Ti(CH3NCH2)(N(CH3)2)Cl2* on Ti5Si3(0001) (Si/Ti termination) by r2SCAN+rVV10//rev-vdW-DF2 (remark: the same calculation in rev-vdW-DF2 missed its lab check; run without spin, with rev-vdW-DF2's change with spin added; the program warned about an electronic state; some starts fell apart, so it may be short-lived) → formation energy (against Ti(s), CH4(g), NH3(g), HCl(g) and H2(g)) -3.13 eV